{"compound": "HfCdGa2", "space_group": "P4/mmm", "method": "DFT-PBEsol", "lowest Γ-point phonon frequency excluding acoustic modes (imaginary reported as negative) [cm⁻¹]": 100.4}
{"compound": "Sr2Ni4Mg3Zn3", "space_group": "Cmmm, orthorhombic", "method": "AM05", "calculated bandgap [eV]": 0.00}
{"compound": "GeSb2Se4", "space_group": "I-4m2, tetragonal", "method": "vdW-DF3-opt1", "calculated bandgap [eV]": 0.00}
{"compound": "V2NbCo3", "space_group": "P4/mmm, tetragonal", "method": "DFT-PBEsol", "bulk modulus B [GPa]": 225}
{"compound": "Mn2Ir3Zn", "space_group": "P4/mmm, tetragonal", "method": "DFT-PBEsol", "remark": "not the ground state", "spectral reflectance at 589 nm [%]": 68.21, "refractive index at a wavelength of 589 nm": 3.639, "k at 589 nm": 4.927, "refractive index at a wavelength of 193 nm": 1.177, "k at 193 nm": 2.077}
{"compound": "MgPd2Zn", "space_group": "P4/mmm, tetragonal", "system": "P4/mmm order with 33% unlike pairs", "method": "DFT-r2SCAN", "density ρ [g cm⁻³]": 8.510, "average nearest-neighbor distance [Å]": 2.654}
{"compound": "Cs2PdH6", "space_group": "Fm-3m, cubic", "method": "DFT-PBEsol", "ΔHf [eV/atom]": -0.29}
{"compound": "RhSbS", "space_group": "Pmn2_1, orthorhombic", "method": "DFT-PBEsol", "volume [Å^3/atom]": 18.7}
{"compound": "Cr4CoRh", "space_group": "F-43m, cubic", "method": "DFT-r2SCAN", "Hill-averaged Poisson ratio": 0.299, "vL (polycrystal) [km/s]": 6.908, "transverse sound velocity vt of the polycrystalline aggregate [km/s]": 3.697, "θD^el [K]": 541.7}
{"compound": "BiTe2Cl4", "space_group": "P-1, triclinic", "method": "PET-OMat-S+D3(BJ) (machine-learned potential)", "bulk modulus B [GPa]": 10}
{"compound": "MoCo3Si4", "space_group": "R3", "system": "-1% biaxial strain in the (0001) plane", "method": "DFT-r2SCAN", "D(E) averaged from about 0.2 eV below to about 0.2 eV above EF [states/eV per atom]": 0.682, "E_strain [meV per atom]": 2.574, "average in-plane stress (σxx + σyy)/2 (tensile > 0) [GPa]": -3.614}
{"compound": "FeRhAl2", "space_group": "P4/mmm, tetragonal", "system": "on the lattice of FeCoAl2", "method": "DFT (LDA)", "D(E) averaged from about 0.2 eV below to about 0.2 eV above EF [states/eV per atom]": 0.678, "average Fermi velocity [10⁵ m/s]": 3.282, "spin polarization near EF [%]": -27.16, "highest spin magnetic moment among all atomic sites [Bohr magnetons]": 0.239}
{"compound": "Co2Ga3", "space_group": "P-3m1, trigonal", "system": "+2% uniaxial strain along [0001]", "method": "SevenNet-0 (machine-learned potential)", "E_strain [meV per atom]": 3.120, "stress along the uniaxial loading direction (positive for tension) [GPa]": 3.600}
{"compound": "L21 TiFe2Al", "method": "GAM", "remark": "doubtful", "magnetic moment [μB per atom]": 0.92, "experiment": "TiFe2Al (phase not stated): saturation moment per atom 0.0275 μB (4.2 K)"}
{"compound": "TaMoFe4", "space_group": "P-3m1, trigonal", "system": "+2.4% biaxial strain in the (0001) plane", "method": "MACE-MPA-0 (machine-learned potential)", "E_strain [meV per atom]": 12.48, "average in-plane stress (σxx + σyy)/2 (tensile > 0) [GPa]": 6.242}
{"compound": "KYS2", "space_group": "R-3m, rhombohedral", "method": "CHGNet 0.3.0 (machine-learned potential)", "G_VRH [GPa]": 14.32, "Hill-averaged Young's modulus [GPa]": 38.36, "elastic constant C11 [GPa]": 61.67, "elastic constant C12 [GPa]": 28.08, "elastic constant C13 [GPa]": 30.77, "elastic constant C33 [GPa]": 55.04}